First-principles data

crystal & space group & system & functional & remark & surface energy [J m⁻²] \\
\hline
ZrTi$_{2}$GeO$_{8}$(010) surface & Cmm2 & 9.9 Å thick & LDA & doubtful: it includes the strain energy of another functional's geometry & 1.2 \\
HfSnGe$_{2}$O$_{8}$(100) surface & Cmmm & 9.7 Å thick & vdW-DF3-opt2 & doubtful: it includes the strain energy of another functional's geometry & 1.3 \\
GaAlAsSb & Pmm2 & (100) surface, 10.5 Å film & r²SCAN+D3(BJ)-ATM & - & 0.8 \\
α-tellurium dioxide(101) surface & P4$_{1}$2$_{1}$2 & 4.1 Å thick & LDA & doubtful: it includes the strain energy of another functional's geometry & 0.4 \\
Ti$_{4}$AlSiC$_{2}$(11$\bar{2}$0) surface & P$\bar{6}$m2 & 7.6 Å thick & HSE12 & doubtful: it includes the strain energy of another functional's geometry & 2.7 \\
In3NAsSb & Cm & (010) surface, 6.1 Å film & PET-OMat-S (machine-learned potential) & - & 0.4 \\
cesium tetrafluoroborate(001) surface & Pnma & 11.5 Å thick & r2SCAN & - & 0.1 \\
BaSrTe2 & P4/mmm & (110) surface, 6.8 Å film & HSE06 & - & 0.3 \\
CaSbO$_{4}$(100) surface & P$\bar{1}$ & 15.4 Å thick & PBEsol & - & 1.2 \\
Zr4CoPd & P4/mcc & (101) surface, 6.2 Å film & SG4 & doubtful: it includes the strain energy of another functional's geometry & 2.0 \\
NiAuSn$_{6}$(10$\bar{1}$0) surface & R$\bar{3}$ & 5.5 Å thick & TM & doubtful: it includes the strain energy of another functional's geometry & 0.6 \\
cotunnite lead chloride(001) surface & Pnma & 5.0 Å thick & LDA & doubtful: it includes the strain energy of another functional's geometry & 0.4 \\